## Mn₂GaC MAX phase(101̄0) slab [P6₃/mmc]
r2SCAN results
adsorption energy of the undissociated N₂ molecule with the r²SCAN meta-GGA: -0.09 eV